With GGA-PBEsol, we obtain for wurtzite AlAs (cell parameters taken from GaAs) an electron effective mass m* of 0.30 m_0. As measured, unstrained AlAs (zinc blende, F-43m) has an electron mass of 0.71 m_e (density-of-states).